Calculated properties

## Cl12H6Re [P-1]
r2SCAN+rVV10 results
rhenium electric field gradient (Vzz): 24.9 ×10²¹ V/m²
ηQ(Re): 0.29
magnitude of CQ(Re): 1166 MHz
highest-frequency Re NQR line: 344 MHz

## carlfriesite (CaO8Te3)
DFT-r2SCAN results
calcium electric field gradient (Vzz): 1.77 ×10²¹ V/m²
ηQ(Ca): 0.60
magnitude of CQ(Ca): 1.74 MHz
highest-frequency Ca NQR line: 0.359 MHz

## CuPd5Y2 [Pbam]
DFT-r2SCAN results
copper electric field gradient (Vzz): -3.61 ×10²¹ V/m²
ηQ(Cu): 0.45
magnitude of CQ(Cu): 19.2 MHz
highest-frequency Cu NQR line: 9.91 MHz

## BaFe2Nb4O14 [P-1]
r2SCAN+U results
barium electric field gradient (Vzz): 21.3 ×10²¹ V/m²
ηQ(Ba): 0.74
magnitude of CQ(Ba): 121 MHz
highest-frequency Ba NQR line: 66.0 MHz
iron electric field gradient (Vzz): 1.19 ×10²¹ V/m²
ηQ(Fe): 0.65

## AtF2Tl3 [P2_1/m]
r2SCAN+rVV10 results
astatine electric field gradient (Vzz): 8.89 ×10²¹ V/m²
ηQ(At): 0.96
fluorine electric field gradient (Vzz): 1.87 ×10²¹ V/m²
ηQ(F): 0.32

## AlGaMgTe4 [I-4]
r2SCAN+rVV10 results
tellurium electric field gradient (Vzz): -28.6 ×10²¹ V/m²
ηQ(Te): 0.88

## CuPdSe2 [Pmna]
DFT-r2SCAN results
copper electric field gradient (Vzz): 2.09 ×10²¹ V/m²
ηQ(Cu): 0.29
magnitude of CQ(Cu): 11.1 MHz
highest-frequency Cu NQR line: 5.64 MHz
selenium electric field gradient (Vzz): 11.5 ×10²¹ V/m²
ηQ(Se): 0.19

## NiO8Tc2Tl [C2/m]
r2SCAN+U results
thallium electric field gradient (Vzz): -11.1 ×10²¹ V/m²
ηQ(Tl): 0.17
nickel electric field gradient (Vzz): -1.04 ×10²¹ V/m²
ηQ(Ni): 0.31
magnitude of CQ(Ni): 4.08 MHz
highest-frequency Ni NQR line: 2.07 MHz

## AuInPd4 [C2/m]
DFT-r2SCAN results
indium electric field gradient (Vzz): 4.49 ×10²¹ V/m²
ηQ(In): 0.13
magnitude of CQ(In): 83.8 MHz
highest-frequency In NQR line: 13.9 MHz

## AgFe4Zr [F-43m]
DFT-r2SCAN results
zirconium electric field gradient (Vzz): 0.00 ×10²¹ V/m²
iron electric field gradient (Vzz): -6.88 ×10²¹ V/m²
ηQ(Fe): 0.00
silver electric field gradient (Vzz): 0.00 ×10²¹ V/m²

## F6NpV [Fm-3m]
r2SCAN+U results
neptunium electric field gradient (Vzz): 0.00 ×10²¹ V/m²
vanadium electric field gradient (Vzz): 0.00 ×10²¹ V/m²
fluorine electric field gradient (Vzz): 6.92 ×10²¹ V/m²
ηQ(F): 0.00

## Ag2BiZn [P4/mmm]
DFT-r2SCAN results
silver electric field gradient (Vzz): -0.58 ×10²¹ V/m²
ηQ(Ag): 0.00
zinc electric field gradient (Vzz): 1.76 ×10²¹ V/m²
ηQ(Zn): 0.00
magnitude of CQ(Zn): 5.20 MHz
highest-frequency Zn NQR line: 1.56 MHz

## NaPbO(AsO4) [C2/c]
DFT-r2SCAN results
sodium electric field gradient (Vzz): 1.43 ×10²¹ V/m²
ηQ(Na): 0.98
magnitude of CQ(Na): 3.59 MHz
highest-frequency Na NQR line: 2.06 MHz
lead electric field gradient (Vzz): -42.5 ×10²¹ V/m²
ηQ(Pb): 0.12

## Sr2Rh2Sn [Fdd2]
DFT-r2SCAN results
strontium electric field gradient (Vzz): -7.03 ×10²¹ V/m²
ηQ(Sr): 0.74
magnitude of CQ(Sr): 51.9 MHz
highest-frequency Sr NQR line: 8.25 MHz
rhodium electric field gradient (Vzz): -9.00 ×10²¹ V/m²
ηQ(Rh): 0.24

## BiCsCuTe3 [P2_1/m]
r2SCAN+rVV10 results
cesium electric field gradient (Vzz): -5.84 ×10²¹ V/m²
ηQ(Cs): 0.83
magnitude of CQ(Cs): 0.484 MHz
highest-frequency Cs NQR line: 0.096 MHz
bismuth electric field gradient (Vzz): 4.24 ×10²¹ V/m²
ηQ(Bi): 0.30

## CsH5Si [Imma]
DFT-r2SCAN results
cesium electric field gradient (Vzz): 8.62 ×10²¹ V/m²
ηQ(Cs): 0.37
magnitude of CQ(Cs): 0.715 MHz
highest-frequency Cs NQR line: 0.151 MHz
silicon electric field gradient (Vzz): -2.30 ×10²¹ V/m²
ηQ(Si): 0.74

## BaCu3O12Ti4 [Im-3]
r2SCAN+U results
barium electric field gradient (Vzz): 0.00 ×10²¹ V/m²
copper electric field gradient (Vzz): -13.2 ×10²¹ V/m²
ηQ(Cu): 0.02
magnitude of CQ(Cu): 70.3 MHz
highest-frequency Cu NQR line: 35.1 MHz
titanium electric field gradient (Vzz): 0.62 ×10²¹ V/m²

## Sc8CP3Se4 [R-3m]
DFT-r2SCAN results
carbon electric field gradient (Vzz): 0.09 ×10²¹ V/m²
ηQ(C): 0.00
phosphorus electric field gradient (Vzz): -0.26 ×10²¹ V/m²
ηQ(P): 0.30

## CaSi2Sr2 [Immm]
DFT-r2SCAN results
strontium electric field gradient (Vzz): 2.42 ×10²¹ V/m²
ηQ(Sr): 0.89
magnitude of CQ(Sr): 17.9 MHz
highest-frequency Sr NQR line: 2.78 MHz
calcium electric field gradient (Vzz): 7.55 ×10²¹ V/m²
ηQ(Ca): 0.15

## La5Sn2Sb [I4/mcm]
DFT-r2SCAN results
tin electric field gradient (Vzz): 11.7 ×10²¹ V/m²
ηQ(Sn): 0.83
antimony electric field gradient (Vzz): 0.03 ×10²¹ V/m²

## Sr2Pd3Ga4Si [P-4m2]
DFT-r2SCAN results
strontium electric field gradient (Vzz): 2.74 ×10²¹ V/m²
ηQ(Sr): 0.68
magnitude of CQ(Sr): 20.2 MHz
highest-frequency Sr NQR line: 3.24 MHz
silicon electric field gradient (Vzz): -3.58 ×10²¹ V/m²
ηQ(Si): 0.00

## Co2O5Sr2 [Cm]
r2SCAN+U results
strontium electric field gradient (Vzz): -2.59 ×10²¹ V/m²
ηQ(Sr): 0.94
magnitude of CQ(Sr): 19.1 MHz
highest-frequency Sr NQR line: 2.94 MHz

## AgAu2 [Cmcm]
DFT-r2SCAN results
silver electric field gradient (Vzz): -1.24 ×10²¹ V/m²
ηQ(Ag): 0.28

## Zr4Co3Ga16 [P4/mmm]
DFT-r2SCAN results
zirconium electric field gradient (Vzz): 3.09 ×10²¹ V/m²
ηQ(Zr): 0.02
magnitude of CQ(Zr): 13.1 MHz
highest-frequency Zr NQR line: 3.94 MHz